methylated amorphous SiO2 (a model of SiOCH), with 2.8 Si-CH3 and 1.4 OH per nm², carrying the product of O-H* + CoCp2 → O-Co(C5H5)* + CpH, reaction Co(C5H5)* + H2 → CoH* + CpH, 1.45 nm² supercell; HSE06-D3(BJ)//r²SCAN+rVV10 (remark: not checked against measurements; a spin crossing wasn't calculated; one patch of a glass that a learned potential made; the precursor's own reaction is doubtful; the slab may have a lower form); ΔE‡ (from the adsorbed state) 0.91 eV; ΔE_TS (vs. separated reactants) 1.09 eV
amorphous HfO2 surface with OH groups at a density of 6.7 nm⁻², following the adsorption step Ru(PhEt)(Et-chd) + O-H* → O-Ru(PhEt)(Et-chd·H)*, reaction Ru(PhEt)(Et-chd·H)* + H2 → RuH(PhEt)(Et-chd·H)* + H* (with that H on an atom that held the fragment), 1.19 nm² supercell; HSE06-D3(BJ)//r²SCAN+rVV10 (remark: not checked against measurements; a lower path may exist; one patch of a glass that a learned potential made; the precursor's own reaction is doubtful); ΔE‡ (from the adsorbed state) 1.15 eV; ΔE_TS (vs. separated reactants) 0.97 eV
TiN(111) surface with 1 ML of NH at the lattice positions of the next N layer, reaction N-H* + HfCp(NMe2)3 → N-Hf(NMe2)3* + CpH (HfCp(NMe2)3 = (cyclopentadienyl)tris(dimethylamido)hafnium), 0.93 nm² supercell; rev-vdW-DF2//r²SCAN+rVV10 (remark: r2SCAN+rVV10 missed its lab check on barriers; crowded by its periodic images); ΔE‡ (from the adsorbed state) 2.10 eV; ΔE_TS (vs. separated reactants) 1.30 eV
Si(100)-(2×1), with one H on each dimer atom, carrying the product of Mo(PhEt)2 → Mo(PhEt)* + PhEt (with further changes of bonds), reaction MoH2(PhEt)* + H2 → MoH2(H2)* + PhEt, 1.18 nm² supercell; HSE06-D3(BJ)//r²SCAN+rVV10 (remark: not checked against measurements; a lower path may exist; the precursor's own reaction is doubtful; the products lie above the transition state); ΔE‡ (from the adsorbed state) 1.78 eV; ΔE_TS (vs. separated reactants) 1.68 eV
clean (111) surface of copper, reaction C4H9S* → C4H8S + H* at a full inhibitor layer of diethyl sulfide (bound by Et2S → C4H9S* + ½ H2; 2.7 per nm²), 1.48 nm² supercell; RPBE//r²SCAN+rVV10 (remark: r2SCAN+rVV10 missed its lab check on layers' densities and losses); barrier height 1.19 eV; reaction energy ΔE, products in the adsorbed state 0.29 eV; reaction energy to the separated products -0.38 eV; desorption energy of the gaseous by-product -0.67 eV